First-principles data

When HfZrO (P3m1) is calculated with r2SCAN, the volume is 16 Å³ per atom. When LiAgFeF6 (C2) is calculated with r2SCAN+U, the largest atomic moment is 4.05 μB, the magnetisation is 0.00 T and the lead of parallel spins over the best other order is -3.9 meV per magnetic atom. We ran PBEsol+DMFT at 600 K with a fixed double counting, paramagnetic on Co<sub>3</sub>Fe<sub>4</sub>Ir (Im-3m, No. 229) (double counting: fixed, kelvin: 600) and found that its paramagnet's gap by DMFT is 0.0 eV, its paramagnet's largest lasting local moment along one axis by DMFT is 2.5 μB and its largest instantaneous local moment along one axis by DMFT is 2.75 μB. When CsAuGa (Cmce) is calculated with HSE06, the calculated band gap is 0.0 eV. When BaCl<sub>8</sub>Fe<sub>2</sub> (I-4, No. 82) is calculated with r2SCAN+rVV10, the magnetic moment is 0.0 μB per atom. We ran PBE0 on KBrF6 (R-3m) and found that its calculated band gap is 6.0 eV. When CsNa<sub>4</sub>O<sub>3</sub>Rb (I4mm, No. 107) is calculated with r2SCAN, the calculated band gap is 2.6 eV. When F<sub>4</sub>HgRb<sub>2</sub> (I4/mmm, No. 139) is calculated with HSE06, the calculated band gap is 3.6 eV. We ran r2SCAN on BiLi<sub>5</sub>S<sub>4</sub> (R-3m, No. 166) and found that its formation energy is -1.2 eV per atom. We ran a learned potential, on a structure that the potential relaxed and DFT didn't on CCl<sub>2</sub>NSc<sub>2</sub>Y (P2/m, No. 10) and found that its volume by a learned potential, on a structure that it relaxed and DFT didn't is 16.99 Å³ per atom, its formation energy by a learned potential, on a structure that it relaxed and DFT didn't is -1.818 eV per atom and its energy above rivals by a learned potential, on a structure that it relaxed and DFT didn't is 100 meV per atom. We ran r2SCAN+rVV10 on GeO<sub>2</sub>Sn (Pmma, No. 51) and found that its formation energy is -1.3 eV per atom. When Ir$_3$TeIBr$_6$ (R3m, #160) is calculated with HSE06, the calculated least direct gap is 2.09 eV. We ran r2SCAN+U on F<sub>3</sub>FeFr (C2/c, No. 15) and found that its volume is 19 Å³ per atom. We ran r2SCAN on TlY<sub>3</sub> (Pm-3m, No. 221) and found that its volume is 29 Å³ per atom. When CrLiRb$_2$F$_6$ (Fm$\bar{3}$m, #225) is calculated with r2SCAN+U (remark: the magnetic order is undecided), the magnetic moment is 0.3 μB per atom. We ran a learned potential, in random cells that it relaxed and DFT didn't on Pt<sub>2</sub>ScY (Pmn2<sub>1</sub>, No. 31) (pair: Sc Y) and found that its ordering energy by a learned potential, in cells that it relaxed and DFT didn't is 18 meV per atom. When FeGe<sub>2</sub>Lu<sub>6</sub> (P-62m, No. 189) is calculated with r2SCAN, the formation energy is -0.5 eV per atom. When VZn<sub>2</sub> (P6/mmm, No. 191) is calculated with PBE, the volume is 15 Å³ per atom. When NiO<sub>3</sub>Rb<sub>3</sub> (P4<sub>2</sub>nm, No. 102) is calculated with r2SCAN, the volume is 23 Å³ per atom. We ran r2SCANh on RbSb(AsO4)2 (P-3) and found that its volume is 16 Å³ per atom. We ran PBE on CsTeF7 (Cmcm) and found that its formation energy is -2.2 eV per atom. When B<sub>2</sub>Na<sub>2</sub>S<sub>5</sub> (C2/c, No. 15) is calculated with PBE, the shear modulus is 2.4 GPa and the Young's modulus is 7 GPa. When Hf<sub>4</sub>Os<sub>3</sub>Re (I4/mmm, No. 139) is calculated with r2SCAN, the formation energy is -0.7 eV per atom. We ran r2SCAN+rVV10 on Rb4PdC16Cl6 (Pm) and found that its bulk modulus is 59 GPa.